Simulation summary

thermal ALD of ZrSi₂ on ZrSi₂(021) with Si termination (lattice axes c < a < b), ZrF₄ then SiH₄, doses: 10 Pa for 2 s then 100 Pa for 10 s, with 5 s purges
functional: a mean-field microkinetic model on optB88-vdW//rev-vdW-DF2 (worse than guessing on published processes)
remark: this model missed its lab check; some by-products' volatility is assumed; self-limited growth
net GPC (Si, 400 °C): 3.5 atoms/nm²
net GPC (Zr, 400 °C): 1.8 atoms/nm²

thermal ALD of Ti₅Si₃ on Si/Ti-terminated Ti₅Si₃(0001) using TiCl₄ and then SiH₂Cl₂, doses: 10 Pa for 2 s then 100 Pa for 10 s, with 5 s purges
functional: a mean-field microkinetic model on rev-vdW-DF2 (worse than guessing on published processes)
remark: this model missed its lab check; some by-products' volatility is assumed; etching; that may be false, as this functional puts deposition too far uphill; the amount may depend on the film's assumed reach
net GPC (Si, 300 °C): -5.6 atoms/nm²
net GPC (Ti, 300 °C): -9.4 atoms/nm²
net GPC (Si, 400 °C): -5.6 atoms/nm²
net GPC (Ti, 400 °C): -9.4 atoms/nm²